La3MoO6 [R-3], neutral Mo vacancy (site 1 of 2), 40-atom cell; r2SCAN (remark: not the ground state; doubtful); calculated widest gap near the Fermi level: 1.969 eV
Ta2NbSi3C6 [P3m1], neutral niobium-on-silicon antisite (site 1 of 3), 36-atom supercell; r2SCAN+SOC; density of states within about 0.4 eV of the Fermi level: 0.179 states/eV per atom